Simulation summary

## dissociative attachment process e + HfH2F → F + HfH2⁻ in the gas phase
r2SCAN-D4//ωB97X-D3(BJ) results
remark: not checked against measurements; a structure keeps a stray imaginary mode
thermochemical threshold at 0 K: 6.56 eV

## gas-phase ion-pair formation e⁻ + Mo(PhEt)(CO)3 → Mo(CO)3⁻ + PhEt⁺ + e⁻, PhEt: ethylbenzene
B2GP-PLYP-D3(BJ)//ωB97X-D3(BJ) results
remark: not checked against measurements
thermochemical threshold at 0 K: 10.36 eV

## quartz (SiO2) in P3221, trigonal, Sn atom occupying a Si lattice site next to a C atom occupying an O lattice site, charge +1, spin 1/2, about C1 symmetry, nucleus: Si with 4 O at 1.60 to 1.68 Å, 2.87 Å from the atom with the most spin
HSE06 results
remark: this charge is never the stable one; the isotropic part lacks core polarization
weakest principal silicon-29 hyperfine coupling: -15.1 MHz
²⁹Si hyperfine parameter A_2 (principal values ordered by magnitude): -15.3 MHz
largest-magnitude principal component of A(²⁹Si): -21.8 MHz

## reaction Ti(CH3)Cl3(g) + 13/2 [AlH(CH3)2]2(g) → Al3Ti(s) + 7 Al(CH3)3(g) + 3 Al(CH3)2Cl(g) + 13/2 H2(g)
CCSD(T) with measured sublimation enthalpies and rev-vdW-DF2's formation energy of the solid results
298 K reaction enthalpy: 2.00 eV